First-principles data

Sn2InGe2Te [#164] by r2SCAN+rVV10 => V/N 30.9 Å^3/atom
rock-salt MnO [Fm-3m], element: Mn by PBEsol+U+V => average linear-response Hubbard U 5.86 eV, average metal–ligand intersite Hubbard V from linear response 0.59 eV, d-orbital contribution to the valence band maximum from PBEsol+U+V 28 %